First-principles data

Calculations on CuInSSe (R3m, No. 160) with PET-MAD-S 1.6 (machine-learned potential) yield an incompressibility of 56 GPa. With PBE, we obtain for Hf incorporated on the Ta sublattice in TaNbRu₂ intermetallic (P4/mmm, No. 123) (substitution level 1/8) a D(E) averaged from about 0.4 eV below to about 0.4 eV above EF of 0.849 states/eV per atom. Calculations on a (110)-oriented film of Hf₂PtCu intermetallic (t ≈ 9 Å, outermost Cu atoms replaced with Au) with r²SCAN yield a D(E) averaged from about 0.2 eV below to about 0.2 eV above EF of 0.690 states/eV per atom. Calculations on magnesium hafnium boride (MgHfB₄) (Pmmm, No. 47) with PBEsol yield a D(E) averaged from about 0.4 eV below to about 0.4 eV above EF of 0.216 states/eV per atom.